Relaxed structures from a DFT study of Cr at the coincidence interface of Cu(111) with bcc Ta(110)

They can include metastable forms and reference structures, such as a clean host or a free molecule. Learned potentials proposed many of the starting structures, and made any amorphous part.

A periodic cell (CrCu97Ta40, net moment 3.1 μB), relaxed in r2SCAN with the first 24 atoms held:
138
Lattice="7.5846 4.379 0 -2.5282 8.7579 0 0.9129 1.7468 23.9855" pbc="T T T"
Ta 0.338 3.872 20.048
Ta 3.619 4.77 20.002
Ta 6.896 5.652 20.015
Ta 4.634 7.392 20.05
Ta -0.975 8.268 20.037
Ta 0.043 10.903 19.997
Ta 3.338 11.817 20.033
Ta 1.357 6.507 20.109
Ta 2.33 9.189 20.098
Ta 5.619 10.016 20.083
Cu 1.108 2.26 22.237
Cu 2.27 4.449 22.222
Cu 5.094 4.63 22.236
Cu 1.385 11.192 22.22
Cu 3.554 6.615 22.31
Cu 6.22 6.824 22.319
Cu 0.084 9.008 22.298
Cu 5.026 13.202 22.303
Cu 4.904 8.844 22.408
Cu 3.815 10.988 22.425
Cu 6.289 11.154 22.401
Cu 7.389 9.021 22.455
Cu 1.112 6.769 22.619
Cu 2.482 8.844 22.604
Cu 2.813 2.091 0.335
Cu 0.255 2.046 0.412
Cu 6.594 4.24 0.392
Cu 4.069 4.25 0.401
Cu -0.966 8.674 0.374
Cu 2.811 10.816 0.415
Cu 1.527 4.212 0.5
Cu 5.316 6.422 0.506
Cu 4.081 8.603 0.513
Cu 1.538 8.652 0.503
Cu 5.356 10.843 0.454
Cu -1.025 4.244 0.591
Cu 2.81 6.385 0.553
Cu 0.251 6.464 0.599
Cu 1.563 1.349 2.466
Cu 2.825 3.52 2.494
Cu 5.351 3.525 2.481
Cu 6.615 5.706 2.507
Cu 1.543 10.106 2.504
Cu 4.063 10.09 2.521
Cu 5.348 12.295 2.489
Cu 0.275 3.507 2.552
Cu -1.018 5.712 2.599
Cu 1.524 5.693 2.584
Cu 4.073 5.693 2.555
Cu 0.262 7.921 2.564
Cu 2.785 7.889 2.562
Cu 5.309 7.882 2.592
Cu 0.302 0.608 4.556
Cu 1.557 2.797 4.562
Cu 4.087 2.796 4.557
Cu 0.253 4.976 4.627
Cu 2.803 4.974 4.593
Cu 5.351 4.983 4.568
Cu -1.001 7.172 4.629
Cu 1.517 7.16 4.631
Cu 4.044 7.16 4.628
Cu 6.595 7.169 4.599
Cu 2.795 9.347 4.597
Cu 0.281 9.367 4.592
Cu 5.302 9.351 4.641
Cu 4.081 11.546 4.564
Cu 0.294 2.073 6.61
Cu 2.813 2.068 6.623
Cu 6.623 4.244 6.601
Cu 1.528 4.263 6.636
Cu 4.081 4.257 6.608
Cu 5.33 6.45 6.641
Cu 2.815 10.794 6.621
Cu 0.256 6.434 6.718
Cu 2.78 6.426 6.684
Cu -0.983 8.626 6.68
Cu 1.533 8.607 6.684
Cu 4.044 8.608 6.721
Cu 6.574 8.634 6.69
Cu 5.319 10.806 6.703
Cu 2.789 3.57 8.634
Cu 6.622 5.707 8.611
Cu 2.822 12.238 8.601
Cu 1.52 1.353 8.693
Cu 0.282 3.534 8.691
Cu 4.079 5.736 8.681
Cu 1.53 10.066 8.678
Cu -0.986 5.723 8.807
Cu 1.532 5.702 8.796
Cu 2.801 7.846 8.824
Cu 0.281 7.903 8.798
Cu 5.349 7.915 8.784
Cu 4.051 10.052 8.8
Cu 5.31 12.257 8.751
Cu 4.01 2.857 10.581
Cu 5.38 4.917 10.56
Cu 6.717 7.048 10.728
Cu 1.606 2.872 10.77
Cu 0.142 9.471 10.784
Cu 5.268 13.69 10.803
Cu 0.284 4.871 10.877
Cu 2.954 5.093 10.855
Cu -1.031 7.256 10.88
Cu 5.41 9.446 10.947
Cu 3.927 11.495 10.9
Cu 1.424 7.047 10.971
Cu 4.287 7.214 10.952
Cr 2.651 9.266 10.978
Ta 0.953 1.715 13.109
Ta 1.923 4.331 13.132
Ta 5.277 5.244 13.07
Ta 6.257 7.874 13.131
Ta 1.742 11.327 13.09
Ta -0.305 6.092 13.177
Ta 2.966 6.949 13.189
Ta 0.748 8.687 13.175
Ta 3.992 9.587 13.225
Ta 5.034 12.228 13.154
Ta 0.32 3.901 15.434
Ta 3.615 4.764 15.393
Ta 6.9 5.66 15.399
Ta -0.934 8.276 15.442
Ta 0.074 10.9 15.399
Ta 3.358 11.792 15.426
Ta 1.34 6.519 15.478
Ta 4.622 7.389 15.459
Ta 2.351 9.152 15.492
Ta 5.624 10.029 15.472
Ta 0.958 1.709 17.718
Ta 1.966 4.34 17.729
Ta 5.248 5.213 17.715
Ta 1.703 11.344 17.726
Ta -0.309 6.076 17.799
Ta 2.973 6.97 17.787
Ta 6.26 7.834 17.76
Ta 0.701 8.71 17.776
Ta 3.982 9.599 17.797
Ta 5.002 12.222 17.752

A periodic cell (CrCu97Ta40, net moment 3.1 μB), relaxed in r2SCAN with the first 24 atoms held:
138
Lattice="7.5846 4.379 0 -2.5282 8.7579 0 0.9129 1.7468 23.9855" pbc="T T T"
Ta 0.338 3.872 20.048
Ta 3.619 4.77 20.002
Ta 6.896 5.652 20.015
Ta 4.634 7.392 20.05
Ta -0.975 8.268 20.037
Ta 0.043 10.903 19.997
Ta 3.338 11.817 20.033
Ta 1.357 6.507 20.109
Ta 2.33 9.189 20.098
Ta 5.619 10.016 20.083
Cu 1.108 2.26 22.237
Cu 2.27 4.449 22.222
Cu 5.094 4.63 22.236
Cu 1.385 11.192 22.22
Cu 3.554 6.615 22.31
Cu 6.22 6.824 22.319
Cu 0.084 9.008 22.298
Cu 5.026 13.202 22.303
Cu 4.904 8.844 22.408
Cu 3.815 10.988 22.425
Cu 6.289 11.154 22.401
Cu 7.389 9.021 22.455
Cu 1.112 6.769 22.619
Cu 2.482 8.844 22.604
Cu 2.823 2.093 0.335
Cu 0.264 2.048 0.411
Cu 6.604 4.242 0.393
Cu 4.079 4.252 0.401
Cu -0.956 8.676 0.374
Cu 2.822 10.818 0.415
Cu 1.537 4.214 0.499
Cu 5.327 6.423 0.507
Cu 4.091 8.606 0.512
Cu 1.548 8.653 0.503
Cu 5.367 10.845 0.452
Cu -1.014 4.245 0.593
Cu 2.821 6.387 0.552
Cu 0.262 6.465 0.601
Cu 1.582 1.352 2.462
Cu 2.844 3.524 2.495
Cu 5.37 3.529 2.482
Cu 6.634 5.709 2.507
Cu 1.563 10.108 2.504
Cu 4.083 10.094 2.522
Cu 5.368 12.297 2.488
Cu 0.295 3.51 2.554
Cu -0.999 5.714 2.601
Cu 1.545 5.696 2.583
Cu 4.092 5.695 2.555
Cu 0.281 7.923 2.567
Cu 2.805 7.892 2.562
Cu 5.327 7.885 2.591
Cu 0.331 0.613 4.552
Cu 1.588 2.802 4.563
Cu 4.116 2.799 4.557
Cu 0.286 4.98 4.626
Cu 2.831 4.982 4.597
Cu 5.38 4.987 4.567
Cu -0.975 7.174 4.635
Cu 1.546 7.163 4.632
Cu 4.072 7.164 4.629
Cu 6.623 7.173 4.597
Cu 0.306 9.373 4.588
Cu 2.824 9.351 4.597
Cu 5.331 9.355 4.643
Cu 4.109 11.551 4.566
Cu 0.331 2.082 6.606
Cu 2.852 2.073 6.628
Cu 1.572 4.269 6.643
Cu 4.118 4.263 6.606
Cu 6.66 4.254 6.599
Cu 5.367 6.455 6.641
Cu 2.852 10.796 6.626
Cu 0.295 6.438 6.719
Cu 2.818 6.438 6.694
Cu -0.951 8.63 6.676
Cu 1.563 8.617 6.672
Cu 4.08 8.615 6.721
Cu 6.622 8.641 6.681
Cu 5.35 10.805 6.716
Cu 2.843 3.572 8.643
Cu 6.67 5.724 8.616
Cu 2.875 12.25 8.589
Cu 1.562 1.361 8.684
Cu 0.34 3.544 8.698
Cu 4.125 5.743 8.693
Cu 1.576 10.066 8.679
Cu -0.936 5.727 8.809
Cu 1.591 5.713 8.806
Cu 0.31 7.904 8.781
Cu 2.822 7.88 8.816
Cu 5.414 7.923 8.758
Cu 4.088 10.034 8.838
Cu 5.348 12.257 8.75
Cu 5.465 4.912 10.568
Cu 1.574 11.606 10.568
Cu 1.677 2.864 10.786
Cu 6.783 7.071 10.75
Cu 0.211 9.482 10.753
Cu 5.337 13.694 10.789
Cu 0.357 4.891 10.876
Cu 3.009 5.041 10.882
Cu -0.968 7.279 10.885
Cu 3.978 11.456 10.89
Cu 1.491 7.081 10.963
Cr 4.254 7.269 10.964
Cu 2.622 9.313 10.962
Cu 5.49 9.475 10.96
Ta 0.947 1.71 13.11
Ta 1.919 4.327 13.141
Ta 5.23 5.223 13.079
Ta 0.709 8.682 13.147
Ta 1.693 11.308 13.079
Ta 5.034 12.223 13.149
Ta -0.323 6.087 13.179
Ta 2.963 6.955 13.227
Ta 6.213 7.865 13.159
Ta 3.986 9.593 13.186
Ta 0.307 3.898 15.434
Ta 3.605 4.756 15.412
Ta 6.885 5.652 15.401
Ta -0.946 8.273 15.442
Ta 0.058 10.893 15.396
Ta 3.346 11.783 15.408
Ta 1.334 6.522 15.476
Ta 4.61 7.397 15.479
Ta 2.339 9.16 15.472
Ta 5.617 10.031 15.474
Ta 0.951 1.707 17.718
Ta 1.961 4.339 17.736
Ta 5.243 5.21 17.721
Ta 1.698 11.34 17.719
Ta 4.996 12.221 17.746
Ta -0.313 6.079 17.799
Ta 2.968 6.971 17.787
Ta 6.255 7.834 17.762
Ta 0.696 8.71 17.774
Ta 3.977 9.601 17.796

A periodic cell (CrCu97Ta40, net moment 3 μB), relaxed in r2SCAN with the first 24 atoms held:
138
Lattice="7.5846 4.379 0 -2.5282 8.7579 0 0.9129 1.7468 23.9855" pbc="T T T"
Ta 0.338 3.872 20.048
Ta 3.619 4.77 20.002
Ta 6.896 5.652 20.015
Ta 4.634 7.392 20.05
Ta -0.975 8.268 20.037
Ta 0.043 10.903 19.997
Ta 3.338 11.817 20.033
Ta 1.357 6.507 20.109
Ta 2.33 9.189 20.098
Ta 5.619 10.016 20.083
Cu 1.108 2.26 22.237
Cu 2.27 4.449 22.222
Cu 5.094 4.63 22.236
Cu 1.385 11.192 22.22
Cu 3.554 6.615 22.31
Cu 6.22 6.824 22.319
Cu 0.084 9.008 22.298
Cu 5.026 13.202 22.303
Cu 4.904 8.844 22.408
Cu 3.815 10.988 22.425
Cu 6.289 11.154 22.401
Cu 7.389 9.021 22.455
Cu 1.112 6.769 22.619
Cu 2.482 8.844 22.604
Cu 2.823 2.083 0.336
Cu 0.264 2.036 0.411
Cu 4.078 4.241 0.402
Cu 6.603 4.231 0.392
Cu -0.956 8.664 0.373
Cu 2.822 10.807 0.415
Cu 1.536 4.201 0.498
Cu 5.325 6.413 0.506
Cu 1.548 8.642 0.505
Cu 4.091 8.594 0.512
Cu 5.367 10.834 0.452
Cu -1.014 4.233 0.593
Cu 2.819 6.374 0.552
Cu 0.262 6.454 0.6
Cu 1.582 1.331 2.462
Cu 2.842 3.504 2.495
Cu 5.369 3.508 2.481
Cu 6.63 5.689 2.505
Cu 1.563 10.089 2.503
Cu 4.083 10.073 2.521
Cu 5.367 12.277 2.486
Cu 0.293 3.487 2.554
Cu -0.998 5.692 2.599
Cu 1.542 5.673 2.584
Cu 4.09 5.675 2.558
Cu 0.281 7.902 2.565
Cu 2.805 7.87 2.561
Cu 5.325 7.864 2.594
Cu 0.327 0.586 4.548
Cu 1.586 2.768 4.561
Cu 4.114 2.773 4.557
Cu 0.28 4.945 4.63
Cu 2.826 4.951 4.6
Cu 5.376 4.958 4.569
Cu -0.975 7.144 4.628
Cu 1.546 7.13 4.629
Cu 4.069 7.133 4.635
Cu 6.618 7.142 4.603
Cu 0.309 9.342 4.584
Cu 2.825 9.322 4.593
Cu 5.332 9.325 4.643
Cu 4.109 11.522 4.562
Cu 0.324 2.042 6.609
Cu 2.854 2.031 6.623
Cu 1.564 4.218 6.642
Cu 4.113 4.23 6.612
Cu 6.657 4.217 6.595
Cu 2.853 10.761 6.617
Cu 0.292 6.392 6.707
Cu 2.817 6.395 6.704
Cu 5.359 6.416 6.654
Cu -0.953 8.597 6.657
Cu 1.571 8.57 6.665
Cu 4.083 8.579 6.721
Cu 6.611 8.595 6.7
Cu 5.353 10.77 6.708
Cu 2.843 3.521 8.641
Cu 6.664 5.672 8.62
Cu 2.868 12.209 8.586
Cu 0.322 3.484 8.716
Cu 4.122 5.7 8.722
Cu 0.302 7.855 8.746
Cu 1.584 10.004 8.662
Cu -0.962 10.076 8.674
Cu 5.349 12.221 8.736
Cu 1.583 5.639 8.79
Cu -0.937 5.676 8.811
Cu 2.84 7.829 8.828
Cu 5.391 7.872 8.796
Cu 4.089 10.009 8.81
Cu 1.574 11.517 10.547
Cu 5.471 4.844 10.585
Cu 0.227 9.416 10.727
Cu 1.68 2.826 10.783
Cu 6.736 6.99 10.768
Cu 5.363 13.665 10.781
Cu 0.304 4.801 10.902
Cu 3.062 4.991 10.903
Cu -1.026 7.207 10.868
Cu 5.434 9.388 10.931
Cu 3.986 11.425 10.883
Cr 1.495 7.022 10.983
Cu 4.281 7.201 10.968
Cu 2.691 9.27 10.95
Ta 0.921 1.751 13.102
Ta 1.918 4.368 13.149
Ta 5.245 5.271 13.082
Ta 6.243 7.899 13.149
Ta 1.729 11.37 13.066
Ta 5.005 12.257 13.147
Ta -0.311 6.121 13.192
Ta 2.948 6.985 13.228
Ta 0.716 8.724 13.158
Ta 3.994 9.623 13.183
Ta 0.314 3.917 15.443
Ta 3.606 4.779 15.413
Ta 6.883 5.679 15.403
Ta -0.953 8.295 15.443
Ta 0.066 10.915 15.381
Ta 3.349 11.809 15.412
Ta 1.327 6.543 15.498
Ta 4.603 7.419 15.46
Ta 2.343 9.183 15.471
Ta 5.621 10.051 15.469
Ta 0.952 1.716 17.714
Ta 1.965 4.347 17.739
Ta 5.243 5.222 17.721
Ta 1.702 11.351 17.717
Ta 4.995 12.232 17.748
Ta -0.313 6.087 17.802
Ta 2.966 6.981 17.79
Ta 6.254 7.842 17.762
Ta 0.697 8.721 17.775
Ta 3.979 9.611 17.792

A periodic cell (CrCu97Ta40, net moment 3 μB), relaxed in r2SCAN with the first 24 atoms held:
138
Lattice="7.5846 4.379 0 -2.5282 8.7579 0 0.9129 1.7468 23.9855" pbc="T T T"
Ta 0.338 3.872 20.048
Ta 3.619 4.77 20.002
Ta 6.896 5.652 20.015
Ta 4.634 7.392 20.05
Ta -0.975 8.268 20.037
Ta 0.043 10.903 19.997
Ta 3.338 11.817 20.033
Ta 1.357 6.507 20.109
Ta 2.33 9.189 20.098
Ta 5.619 10.016 20.083
Cu 1.108 2.26 22.237
Cu 2.27 4.449 22.222
Cu 5.094 4.63 22.236
Cu 1.385 11.192 22.22
Cu 3.554 6.615 22.31
Cu 6.22 6.824 22.319
Cu 0.084 9.008 22.298
Cu 5.026 13.202 22.303
Cu 4.904 8.844 22.408
Cu 3.815 10.988 22.425
Cu 6.289 11.154 22.401
Cu 7.389 9.021 22.455
Cu 1.112 6.769 22.619
Cu 2.482 8.844 22.604
Cu 2.817 2.106 0.335
Cu 0.259 2.061 0.414
Cu 4.073 4.263 0.401
Cu 6.598 4.254 0.393
Cu -0.962 8.688 0.372
Cu 2.814 10.829 0.414
Cu 1.531 4.228 0.501
Cu 5.32 6.435 0.505
Cu 4.085 8.618 0.512
Cu 1.542 8.665 0.503
Cu 5.36 10.857 0.452
Cu -1.02 4.257 0.592
Cu 2.814 6.401 0.556
Cu 0.254 6.478 0.598
Cu 1.571 1.373 2.466
Cu 2.832 3.548 2.495
Cu 5.357 3.55 2.481
Cu 6.622 5.731 2.507
Cu 1.55 10.131 2.506
Cu 4.069 10.115 2.521
Cu 5.355 12.32 2.487
Cu 0.285 3.532 2.555
Cu -1.011 5.737 2.596
Cu 1.532 5.72 2.584
Cu 4.081 5.719 2.556
Cu 0.268 7.946 2.565
Cu 2.793 7.917 2.563
Cu 5.316 7.907 2.59
Cu 0.312 0.645 4.556
Cu 1.573 2.832 4.565
Cu 4.094 2.834 4.559
Cu 0.265 5.013 4.624
Cu 2.814 5.016 4.596
Cu 5.362 5.016 4.566
Cu -0.993 7.208 4.628
Cu 1.53 7.201 4.629
Cu 4.056 7.198 4.626
Cu 6.607 7.205 4.597
Cu 0.291 9.403 4.596
Cu 2.805 9.386 4.602
Cu 5.313 9.386 4.638
Cu 4.09 11.581 4.564
Cu 0.313 2.121 6.607
Cu 2.83 2.11 6.638
Cu 1.546 4.312 6.634
Cu 4.09 4.307 6.61
Cu 6.636 4.286 6.602
Cu 5.345 6.492 6.632
Cu 2.821 10.846 6.625
Cu 0.275 6.487 6.7
Cu 2.795 6.488 6.689
Cu -0.975 8.669 6.682
Cu 1.549 8.662 6.697
Cu 4.056 8.657 6.72
Cu 6.592 8.679 6.682
Cu 5.329 10.849 6.702
Cu 5.36 3.548 8.605
Cu 2.801 3.622 8.642
Cu 6.65 5.761 8.598
Cu 1.537 1.4 8.699
Cu 0.303 3.597 8.689
Cu 4.087 5.799 8.677
Cu 1.553 10.127 8.71
Cu -0.953 5.782 8.78
Cu 1.561 5.773 8.777
Cu 0.292 7.964 8.787
Cu 5.366 7.96 8.764
Cu 4.051 10.112 8.793
Cu 5.322 12.291 8.768
Cu 2.822 7.934 8.863
Cu 5.407 5.02 10.544
Cu 4.027 2.944 10.601
Cu 6.734 7.119 10.715
Cu 1.608 2.904 10.774
Cu 0.211 9.55 10.788
Cu 5.292 13.732 10.797
Cu 0.364 4.959 10.858
Cu 2.963 5.135 10.858
Cu 1.486 7.15 10.939
Cu -0.961 7.347 10.902
Cu 4.256 7.261 10.948
Cu 3.881 11.554 10.912
Cu 2.645 9.343 10.98
Cr 5.417 9.513 10.97
Ta 0.979 1.678 13.105
Ta 1.95 4.306 13.136
Ta 5.23 5.177 13.062
Ta 6.242 7.829 13.146
Ta 1.716 11.28 13.095
Ta -0.321 6.055 13.19
Ta 2.959 6.928 13.179
Ta 0.713 8.657 13.162
Ta 4.007 9.559 13.231
Ta 5.037 12.186 13.152
Ta 0.324 3.879 15.436
Ta 3.611 4.741 15.401
Ta 6.891 5.638 15.383
Ta -0.944 8.258 15.448
Ta 0.073 10.875 15.403
Ta 3.355 11.77 15.424
Ta 1.335 6.501 15.472
Ta 4.615 7.368 15.461
Ta 2.354 9.132 15.473
Ta 5.631 10.008 15.495
Ta 0.955 1.7 17.715
Ta 1.967 4.33 17.733
Ta 5.245 5.203 17.712
Ta 1.703 11.332 17.726
Ta -0.308 6.071 17.801
Ta 2.97 6.962 17.782
Ta 6.259 7.825 17.762
Ta 0.701 8.702 17.776
Ta 3.983 9.591 17.798
Ta 4.998 12.214 17.753

A periodic cell (CrCu97Ta40, net moment 3.2 μB), relaxed in r2SCAN with the first 24 atoms held:
138
Lattice="7.5846 4.379 0 -2.5282 8.7579 0 0.9129 1.7468 23.9855" pbc="T T T"
Ta 0.338 3.872 20.048
Ta 3.619 4.77 20.002
Ta 6.896 5.652 20.015
Ta 4.634 7.392 20.05
Ta -0.975 8.268 20.037
Ta 0.043 10.903 19.997
Ta 3.338 11.817 20.033
Ta 1.357 6.507 20.109
Ta 2.33 9.189 20.098
Ta 5.619 10.016 20.083
Cu 1.108 2.26 22.237
Cu 2.27 4.449 22.222
Cu 5.094 4.63 22.236
Cu 1.385 11.192 22.22
Cu 3.554 6.615 22.31
Cu 6.22 6.824 22.319
Cu 0.084 9.008 22.298
Cu 5.026 13.202 22.303
Cu 4.904 8.844 22.408
Cu 3.815 10.988 22.425
Cu 6.289 11.154 22.401
Cu 7.389 9.021 22.455
Cu 1.112 6.769 22.619
Cu 2.482 8.844 22.604
Cu 2.831 2.077 0.335
Cu 0.273 2.03 0.411
Cu 4.087 4.235 0.402
Cu 6.612 4.225 0.39
Cu -0.946 8.659 0.374
Cu 2.831 10.802 0.416
Cu 1.544 4.196 0.495
Cu 5.334 6.407 0.506
Cu 1.558 8.637 0.507
Cu 4.1 8.587 0.511
Cu 5.376 10.827 0.453
Cu -1.006 4.227 0.594
Cu 0.271 6.447 0.602
Cu 2.827 6.368 0.55
Cu 1.6 1.321 2.462
Cu 2.859 3.493 2.493
Cu 5.387 3.498 2.48
Cu 6.648 5.678 2.505
Cu 1.581 10.079 2.504
Cu 4.1 10.061 2.521
Cu 5.384 12.267 2.483
Cu 0.31 3.477 2.552
Cu -0.982 5.681 2.604
Cu 1.559 5.661 2.584
Cu 4.105 5.665 2.556
Cu 0.299 7.889 2.566
Cu 2.822 7.859 2.564
Cu 5.341 7.853 2.596
Cu 0.355 0.572 4.547
Cu 1.611 2.757 4.562
Cu 4.14 2.759 4.553
Cu 0.304 4.928 4.633
Cu 2.851 4.935 4.6
Cu 5.401 4.945 4.564
Cu -0.953 7.131 4.625
Cu 1.571 7.112 4.631
Cu 4.094 7.117 4.639
Cu 6.646 7.128 4.599
Cu 0.336 9.325 4.582
Cu 2.849 9.306 4.595
Cu 4.135 11.508 4.559
Cu 5.354 9.306 4.652
Cu 0.362 2.027 6.61
Cu 2.888 2.013 6.612
Cu 4.148 4.211 6.607
Cu 6.691 4.203 6.589
Cu 5.403 6.399 6.645
Cu 2.886 10.744 6.611
Cu 1.597 4.205 6.651
Cu 0.317 6.374 6.701
Cu 2.85 6.373 6.712
Cu 1.605 8.542 6.668
Cu -0.918 8.577 6.662
Cu 4.108 8.55 6.739
Cu 6.644 8.573 6.705
Cu 5.38 10.75 6.706
Cu 2.888 3.498 8.642
Cu 6.717 5.658 8.626
Cu 1.629 9.974 8.64
Cu 2.914 12.196 8.582
Cu 0.375 3.467 8.731
Cu 4.193 5.671 8.704
Cu -0.914 10.058 8.668
Cu 5.383 12.202 8.727
Cu -0.914 5.648 8.802
Cu 1.604 5.637 8.794
Cu 0.341 7.821 8.751
Cu 5.436 7.844 8.803
Cu 4.117 9.975 8.807
Cu 2.876 7.774 8.88
Cu 1.659 11.46 10.53
Cu 5.556 4.815 10.615
Cu 0.295 9.379 10.698
Cu 1.739 2.775 10.808
Cu 6.801 6.982 10.785
Cu -0.988 7.187 10.846
Cu 5.441 13.649 10.773
Cu 0.352 4.804 10.906
Cr 3.054 5 10.926
Cu 5.476 9.37 10.934
Cu 4.044 11.376 10.864
Cu 1.449 7.041 10.96
Cu 4.353 7.192 10.984
Cu 2.719 9.186 10.963
Ta 0.914 1.738 13.109
Ta 5.175 5.285 13.104
Ta 0.685 8.725 13.139
Ta 1.693 11.368 13.061
Ta 4.99 12.263 13.139
Ta 1.916 4.371 13.199
Ta -0.329 6.124 13.166
Ta 2.93 7.007 13.197
Ta 6.227 7.902 13.16
Ta 4.002 9.641 13.183
Ta 0.307 3.925 15.445
Ta 3.593 4.794 15.439
Ta 6.868 5.682 15.4
Ta -0.966 8.298 15.434
Ta 0.059 10.915 15.396
Ta 3.333 11.809 15.411
Ta 1.314 6.558 15.484
Ta 4.595 7.429 15.465
Ta 2.332 9.183 15.457
Ta 5.613 10.058 15.468
Ta 0.948 1.717 17.72
Ta 1.959 4.351 17.741
Ta 5.238 5.222 17.722
Ta 1.698 11.35 17.721
Ta 4.99 12.232 17.745
Ta -0.32 6.092 17.798
Ta 2.96 6.986 17.791
Ta 6.251 7.846 17.764
Ta 0.69 8.722 17.767
Ta 3.974 9.612 17.788

A periodic cell (CrCu97Ta40, net moment 3.2 μB), relaxed in r2SCAN with the first 24 atoms held:
138
Lattice="7.5846 4.379 0 -2.5282 8.7579 0 0.9129 1.7468 23.9855" pbc="T T T"
Ta 0.338 3.872 20.048
Ta 3.619 4.77 20.002
Ta 6.896 5.652 20.015
Ta 4.634 7.392 20.05
Ta -0.975 8.268 20.037
Ta 0.043 10.903 19.997
Ta 3.338 11.817 20.033
Ta 1.357 6.507 20.109
Ta 2.33 9.189 20.098
Ta 5.619 10.016 20.083
Cu 1.108 2.26 22.237
Cu 2.27 4.449 22.222
Cu 5.094 4.63 22.236
Cu 1.385 11.192 22.22
Cu 3.554 6.615 22.31
Cu 6.22 6.824 22.319
Cu 0.084 9.008 22.298
Cu 5.026 13.202 22.303
Cu 4.904 8.844 22.408
Cu 3.815 10.988 22.425
Cu 6.289 11.154 22.401
Cu 7.389 9.021 22.455
Cu 1.112 6.769 22.619
Cu 2.482 8.844 22.604
Cu 2.801 2.108 0.336
Cu 0.245 2.063 0.414
Cu 4.057 4.267 0.401
Cu 6.582 4.256 0.393
Cu -0.979 8.691 0.374
Cu 2.799 10.832 0.414
Cu 1.518 4.23 0.503
Cu 5.305 6.44 0.504
Cu 4.07 8.622 0.514
Cu 1.525 8.669 0.501
Cu 5.343 10.859 0.453
Cu -1.035 4.261 0.589
Cu 2.8 6.405 0.557
Cu 0.238 6.482 0.595
Cu 1.541 1.379 2.469
Cu 2.805 3.552 2.5
Cu 5.328 3.554 2.483
Cu 6.594 5.737 2.508
Cu 1.52 10.137 2.506
Cu 4.039 10.121 2.524
Cu 5.324 12.324 2.489
Cu 0.259 3.538 2.554
Cu -1.04 5.743 2.594
Cu 1.504 5.728 2.581
Cu 4.054 5.724 2.553
Cu 2.763 7.925 2.563
Cu 5.289 7.915 2.587
Cu 0.237 7.953 2.563
Cu 0.269 0.651 4.558
Cu 1.532 2.839 4.57
Cu 4.055 2.838 4.569
Cu 0.225 5.023 4.62
Cu 2.772 5.025 4.589
Cu 5.32 5.024 4.567
Cu -1.039 7.216 4.628
Cu 1.482 7.213 4.628
Cu 4.015 7.206 4.616
Cu 6.568 7.214 4.593
Cu 0.249 9.413 4.598
Cu 2.76 9.395 4.608
Cu 5.271 9.396 4.635
Cu 4.045 11.588 4.57
Cu 0.259 2.127 6.608
Cu 1.494 4.324 6.628
Cu 4.035 4.318 6.607
Cu 6.577 4.295 6.604
Cu 5.293 6.505 6.624
Cu 2.771 10.851 6.649
Cu 2.78 2.121 6.652
Cu 0.208 6.499 6.706
Cu 2.732 6.504 6.667
Cu -1.027 8.684 6.677
Cu 1.489 8.678 6.707
Cu 4.001 8.663 6.711
Cu 6.537 8.694 6.674
Cu 5.271 10.858 6.706
Cu 2.734 3.64 8.648
Cu 5.283 3.561 8.622
Cu 4.006 5.829 8.641
Cu 6.575 5.765 8.6
Cu 1.473 1.411 8.706
Cu 0.237 3.606 8.666
Cu 5.302 7.977 8.746
Cu -1.033 5.797 8.802
Cu 1.481 5.793 8.757
Cu 0.222 7.984 8.796
Cu 4.01 10.1 8.815
Cu 1.498 10.151 8.752
Cu 5.262 12.322 8.752
Cu 2.743 7.949 8.85
Cu 5.265 5.077 10.53
Cu 3.891 2.981 10.664
Cu 6.63 7.148 10.677
Cu 1.489 2.908 10.765
Cu 0.294 4.962 10.833
Cu 7.719 5.016 10.827
Cu 2.862 5.2 10.815
Cu 0.118 9.55 10.812
Cu 1.408 7.167 10.941
Cu -1.047 7.345 10.904
Cu 4.189 7.359 10.934
Cu 5.432 9.487 10.94
Cr 3.848 11.554 10.949
Cu 2.567 9.339 10.995
Ta 0.987 1.685 13.116
Ta 1.972 4.291 13.12
Ta 5.294 5.188 13.059
Ta 6.294 7.838 13.119
Ta 1.807 11.265 13.13
Ta -0.287 6.062 13.16
Ta 2.956 6.901 13.173
Ta 0.741 8.655 13.173
Ta 4.028 9.529 13.203
Ta 5.041 12.177 13.203
Ta 0.346 3.877 15.427
Ta 3.634 4.74 15.395
Ta 6.907 5.637 15.402
Ta 4.634 7.366 15.439
Ta 0.095 10.871 15.4
Ta 1.35 6.492 15.469
Ta -0.929 8.248 15.452
Ta 2.368 9.118 15.48
Ta 5.651 9.992 15.48
Ta 3.377 11.754 15.456
Ta 0.964 1.698 17.722
Ta 1.976 4.329 17.729
Ta 5.251 5.205 17.717
Ta 1.711 11.33 17.729
Ta -0.298 6.064 17.797
Ta 2.977 6.959 17.775
Ta 6.269 7.823 17.753
Ta 0.707 8.696 17.779
Ta 3.991 9.585 17.801
Ta 5.007 12.209 17.757
